Simulation summary

| Formula | Symmetry | Method | Energy of mixing from CdZnSi2As4 and CdZnGe2As4 in the I-4 structure [meV/atom] |
|---|---|---|---|
| CdZnSiGeAs4 | I-4 | vdW-DF3-opt2 | 2.316 |